Computed values

Within HSE06 hybrid DFT, a Ga vacancy near the interface between SiO₂ and GaN(11̄00) (6.2 Å into the GaN from interface 2, at a site bonded to 4 N) (remark: one site in one model; the defect moves or rebonds away from this site; this method missed its lab check) is found to have an ε(+2/0) − E_VBM, a-SiO₂ of 2.19 eV and a (+2/0) charge transition level below the CBM of amorphous SiO₂ of 5.28 eV.